{"formula": "Y₂NiZn", "sg": "P4/mmm", "xc": "GGA-PBEsol", "volume [Å^3/atom]": 20.2}
{"formula": "Sr₂LiAgP₂", "sg": "Pmm2", "xc": "r2SCAN meta-GGA", "remark": "doubtful: the gap is so narrow that the bands may be inverted", "orientationally averaged effective hole mass (harmonic average) [m₀]": 0.435}
{"formula": "HfRh₂P₂", "sg": "P3̄m1", "xc": "PET-OMat-S (machine-learned potential)", "remark": "without LO-TO splitting", "highest Γ-point phonon frequency [cm⁻¹]": 358}
{"formula": "In₄GeS₃", "sg": "I4/mmm", "xc": "GGA-PBEsol", "calculated band gap E_g [eV]": 0.00}
{"formula": "NaPbCoH₆", "sg": "Cm", "xc": "HSE06 hybrid DFT", "remark": "doubtful: it includes the strain energy of another functional's geometry", "formation energy [eV per atom]": 0.01}
{"formula": "RhGa₂Al₆", "sg": "P6̄2m", "xc": "GGA-PBEsol", "second-order elastic constant C33 [GPa]": 98.79, "second-order elastic constant C44 [GPa]": 39.73, "Poisson's ratio (Hill)": 0.296, "polycrystalline P-wave velocity [km s⁻¹]": 5.681, "isotropic aggregate V_S [km s⁻¹]": 3.059, "Debye temperature from elastic constants [K]": 401.9}
{"formula": "ZrVCu2Ge4", "sg": "P4mm", "xc": "BLYP", "calculated band gap E_g [eV]": 0.00}
{"formula": "RhPd₈", "sg": "I4/mmm", "case": "+2.25% biaxial strain parallel to (001)", "xc": "GGA-PBEsol", "volume [Å^3/atom]": 14.6}